Formula; Space group; Case; Functional; Remark; Ordinary low-field Hall coefficient R_H for B ∥ a at 295 K (negative for electrons) [×10⁻¹⁰ m³/C]; low-field ordinary Hall coeff. (295 K, B ∥ c, n-type negative) [×10⁻¹⁰ m³/C]; Ordinary R_H at 295 K (low-field limit, directional average, negative if electron-like) [×10⁻¹⁰ m³/C]
tetragonal BaAg2As2; I4/mmm, #139; DFT-r2SCAN optimised crystal structure; LAK + Boltzmann transport with a constant relaxation time; "the same calculation in r2SCAN missed its lab check on Hall coefficients for a constant mean free path; the mean Hall coefficient's sign depends on the scattering that is assumed"; 27.5; 2.53; 19.2